According to PBEsol, the (010) surface of Cs2PdS2 in Cmc21 (12.5 Å film) has a surface energy σ of 0.42 J/m².
According to HSE06, the stannite Cu2HgGeS4 (100) surface (thickness t = 5.5 Å) (remark: doubtful: it includes the strain energy of another functional's geometry) has a surface energy σ of 0.58 J/m².